{"compound": "InGaZnO₄ in a low-density amorphous state at 4.75 g/cm³", "system": "O atom (neighbours Ga at 1.81 Å (which has 4 O), Zn at 1.86 Å (3 O), Ga at 1.99 Å (3 O); 2.67 Å from the defect) at an O vacancy holding two H (charge 0; as two H on metals; the missing O was bonded to 1 Ga and 2 Zn; nearest metals Ga at 1.8 Å, Zn at 2.0 Å, Zn at 2.8 Å, In at 2.9 Å and Ga at 3.7 Å)", "method": "LAK on r²SCAN geometries", "remark": "such values missed their lab check; a learned potential made the glass", "¹⁷O quadrupolar coupling constant C_Q [MHz]": 4.88, "η_Q": 0.59}